Computed values

TiTaCr4 [F-43m]; SevenNet-0 (machine-learned potential); bulk modulus B: 227 GPa
CoPt2Cu3 [Pmmm]; r²SCAN; bulk modulus B: 196 GPa
NiAlPb [F-43m]; PBEsol; bulk modulus B: 91 GPa
Ti2SiCrC4 [P3m1]; MACE-MPA-0 (machine-learned potential); bulk modulus B: 155 GPa
Mg2Co3Ga [R-3m]; r²SCAN; bulk modulus B: 117 GPa
K2UF6 [P-62m]; SevenNet-0 (machine-learned potential); bulk modulus B: 43 GPa
MnPd2Li [Fm-3m]; PBEsol; bulk modulus B: 123 GPa
Mg3Zn3Se5Te [P3m1]; PBEsol; bulk modulus B: 53 GPa
KBaP [F-43m]; SOGGA; bulk modulus B: 27 GPa
TiCuPtAl [F-43m]; PBEsol; bulk modulus B: 180 GPa
ordered Nb3As0.75P0.25 [Fm-3]; PET-MAD-S 1.6 (machine-learned potential); bulk modulus B: 149 GPa
TiTa2SnS8 [P2/m], fixed TiTa2VS8 cell; rVV10; bulk modulus B: 60 GPa
NbMo8 [I4/mmm]; PBEsol; bulk modulus B: 269 GPa
Lu4ZrAg5 [P4/mmm], on the lattice of Sc4ZrAg5; r²SCAN; bulk modulus B: 124 GPa
PbTe [Fm-3m], fixed InTe cell; PBEsol; bulk modulus B: 79 GPa; vs measured: unstrained PbTe (NaCl-type, Fm-3m): bulk modulus 39.76 GPa (298 K, adiabatic)
BaAgNiAl5 [C2/m]; MACE-MPA-0 (machine-learned potential); bulk modulus B: 71 GPa
LiTiRhPb [F-43m]; optB88-vdW; bulk modulus B: 111 GPa
La3Pd4Cd4 [Immm]; r²SCAN; bulk modulus B: 80 GPa
TaMoIrRh [Pmmm]; HSE06; bulk modulus B: 303 GPa
Ca5Cd4Sn [P4/mmm]; MACE-MPA-0 (machine-learned potential); bulk modulus B: 29 GPa
Rb3NbO8 [I-42m]; r²SCAN; bulk modulus B: 34 GPa
NbVS2Se2 [P-3m1]; rVV10; bulk modulus B: 42 GPa
CsScSSe [R3m]; SevenNet-l3i5 (machine-learned potential); bulk modulus B: 40 GPa
ZrSi2 [P6422]; PBEsol; bulk modulus B: 142 GPa
Na2AlF5 [Immm], on the lattice of Ag2AlF5; PET-MAD-S 1.6 (machine-learned potential); bulk modulus B: 38 GPa
Ba4SbTe2I [I4/mmm]; PBEsol; bulk modulus B: 28 GPa
BaCaCu4O6 [Pmm2]; MACE-MPA-0 (machine-learned potential); bulk modulus B: 69 GPa
SrAgAs [I41md]; PET-MAD-S 1.6 (machine-learned potential); bulk modulus B: 53 GPa
Rb5RhSO2 [P4/mmm]; PBEsol; bulk modulus B: 23 GPa
NiCu9 [Cm]; MEAM (force field); bulk modulus B: 146 GPa
InGaAlSe3 [Cm]; PET-OMat-S+D3(BJ) (machine-learned potential); bulk modulus B: 25 GPa
ZrTl6 [Fm-3m]; r²SCAN; bulk modulus B: 48 GPa